r2SCAN predicts that In6GaSn5 [Immm] has a computed band gap Eg of 0.00 eV.
r²SCAN+U predicts that Cu2CoF6 [P-1] has a computed band gap Eg of 1.77 eV.